Calculations on orthorhombic antimony selenobromide (SbSeBr) (Pnma, orthorhombic) with HSE yield a theoretical direct gap E_g^dir of 2.15 eV.
With HSE, we obtain for CdClF (P4/nmm) a theoretical direct gap E_g^dir of 4.07 eV.
Calculations on rhombohedral BaSn(PO4)2 (R-3, rhombohedral) with HSE yield a theoretical direct gap E_g^dir of 6.13 eV. Experimentally, BaSn(PO4)2 (C2/m) has an optical gap of 3.65 eV (UV absorption edge, UV-Vis absorption).
Calculations on BC2N (P2221) with HSE yield a theoretical direct gap E_g^dir of 3.33 eV.
With HSE, we obtain for monoclinic RbK2(SeO3)F (Cm, monoclinic) a theoretical direct gap E_g^dir of 6.11 eV.
Calculations on hexagonal W2KrS4 (P-6m2, hexagonal) with HSE yield a theoretical direct gap E_g^dir of 2.32 eV.
Calculations on LiMn2FeO6 (R3) with HSE yield a theoretical direct gap E_g^dir of 2.60 eV and a theoretical density of 4.91 g/cc.
Calculations on cubic ZrSnF6 (Fm-3m, cubic) with HSE yield a theoretical direct gap E_g^dir of 5.57 eV.
Calculations on Zn2(NH2)F3 (Cm) with HSE yield a theoretical direct gap E_g^dir of 5.13 eV and a theoretical density of 3.36 g/cc.
Calculations on tetragonal PaBO4 (I41/amd, tetragonal) with HSE yield a theoretical direct gap E_g^dir of 4.38 eV.
Calculations on hexagonal ordered MnSe0.75S0.25 (P-6m2, hexagonal) with HSE yield a theoretical direct gap E_g^dir of 2.63 eV.
With r²SCAN, we obtain for Mg2ScSbO6 (R3) a theoretical direct gap E_g^dir of 4.75 eV.
With HSE, we obtain for tetragonal ordered Mg0.75Zn0.25Te (I-42m, tetragonal) a theoretical direct gap E_g^dir of 2.94 eV.
With HSE, we obtain for tetragonal HgInAlS4 (I-4, tetragonal) a theoretical direct gap E_g^dir of 2.58 eV, a theoretical density of 4.48 g/cc and a signed distance to the hull of all other phases (positive above) of 3 meV/atom.
Calculations on rhombohedral CsHf2O3(OH)3 (R3, rhombohedral) with HSE yield a theoretical direct gap E_g^dir of 5.56 eV and a theoretical band gap including spin-orbit coupling of 5.06 eV.
With HSE, we obtain for rhombohedral Sb2Se3 (R-3m) a theoretical direct gap E_g^dir of 0.38 eV. Measurements on Sb2Se3 (Pnma) find a smallest direct gap of 1.22 eV.